oxidative addition reaction Ir(acac)(g) + SiH₂Cl₂(g) → Ir(SiH₂Cl)(acac)Cl(g), acac: acetylacetonate; ωB97X-D3(BJ); S(TS) − S(separated reactants) at 298 K and 1 bar on the singlet spin surface: -175.6 J/(mol K); change in zero-point energy on going from the free reactants to the singlet transition state: 2.4 kJ/mol
a-Si₃N₄ with 4.3 NH₂ sites and 4.3 NH sites per nm² of surface, Br atom (in Br3Hf; bonded to Hf; accepting an H bond from N; one of 2 alike) of reacted HfBr4 (split into Br3Hf (on N) and Br (on Si)), at a coverage of 0.86/nm²; HSE06 ΔSCF on r²SCAN+rVV10 geometries (remark: its lab check passed, but had no case like this; one small patch, and a learned potential made the glass; the surface is metastable, as it has a lower form; other products may be lower); binding energy E_b of the bromine 3d5/2 level with respect to the vacuum level of the surface without adsorbates (calibrated to one measured line): 73.37 eV
gas-phase reaction Rh(MeCp)(C2H4)2 + H2 → RhH(C2H4)2 + MeCpH; transition-state theory on ωB97M-V//PBE0-D3(BJ) (remark: not checked against measurements; oxidative addition wasn't searched); lg(k′/s⁻¹) at 200 °C and 100 Pa coreactant partial pressure, pseudo-first-order: -15.1; lg(k′/s⁻¹) at 300 °C and 100 Pa coreactant partial pressure, pseudo-first-order: -11.8; lg(k′/s⁻¹) at 400 °C and 100 Pa coreactant partial pressure, pseudo-first-order: -9.4
gaseous IrF3, name: iridium trifluoride; B2GP-PLYP-D3(BJ)//ωB97X-D3(BJ) (remark: not checked against measurements; a ground state's spin is unsure); first adiabatic ionization energy: 10.74 eV; adiabatic electron affinity (EA_a): 2.95 eV; vertical detachment energy (VDE) of the anion: 3.43 eV
SiBCN (amorphous, 8 at% H, model formula Si₂₈B₂₄N₅₄C₈H₁₀), reaction B-N + H2O → B-OH + H-N of one molecule with one B-N bond, molecule still intact beside one typical 1.43 Å bond, original first shell of the target B: 3 N, of the leaving N: 3 B at 111° and 123° to the bond; r²SCAN+rVV10 (remark: the glass is a bond-switching model); q_Bader(attacked B): 2.26 e; partial charge (Bader) on the leaving N: -2.26 e; QTAIM charge of the molecule's O atom: -1.27 e; transferred-H Bader charge: 0.60 e
gas-phase dissociation ZnCl(OtBu)⁺ → Zn(OtBu)⁺ + Cl; ωB97M-V//ωB97X-D3(BJ) (remark: not checked against measurements); 0 K dissociation energy: 3.30 eV
bare Ir(111), Cl atom (bonded to Si, and to Ir of the surface; Cl-Si 2.43 Å, Cl-surface Ir 2.42 Å; one of 2 alike) of intact adsorbed SiHCl3, coverage 0.98 per nm²; RPBE ΔSCF on r²SCAN+rVV10 geometries (remark: not checked against measurements; partly dissociated, with a bond stretched by over 18%; at best metastable, as a reacted form is lower); Cl 2p3/2 core-level shift (CLS) from Cl bound to Si in gas-phase SiHCl₃ after conversion to the vacuum scale by adding the adsorbate-free surface's work function: -3.00 eV
WSi2, (2 2 -1) surface, C11b structure, unreconstructed, vicinal to (110), third lowest-energy edge termination in PBEsol at midway chemical potentials, whose least coordinated atom is W with 5 neighbours, with 1 fewer Si atom per period than the crystal and its terraces would have; r²SCAN+rVV10 on rescaled PBEsol geometries (remark: not checked against measurements); work function: 4.09 eV